First-principles data

- bare W(110), Hf(NO3)4 adsorbed on a full inhibitor layer of aniline (bound by aniline → C6H6N* + ½ H2; 2.7 per nm²), 1.48 nm² cell: r2SCAN+rVV10 (remark: the adsorbed precursor is ionized, so this holds only at about one per cell) shortest O–H distance between the molecule and an inhibitor (O in the molecule, H in the inhibitor) 2.20 angstrom, h(Hf) of the precursor above the uppermost heavy atom of the unperturbed layer 1.3 angstrom, net QTAIM (Bader) charge of the adsorbed species -0.59 e
- bare TiN(100) surface, RuO4 adsorbed on a full inhibitor layer of octylphosphonic acid (bound by OctPO3H2 → PC8H18O3* + ½ H2; 5.0 per nm²), 1.78 nm² cell: r2SCAN+rVV10 (remark: its electronic state is in doubt) shortest O–H distance between the molecule and an inhibitor (O in the molecule, H in the inhibitor) 1.57 angstrom, shortest distance from the molecule's O to the surface's Ti 1.82 angstrom, h(Ru) of the precursor above the uppermost heavy atom of the unperturbed layer -9.1 angstrom, net QTAIM (Bader) charge of the adsorbed species -1.78 e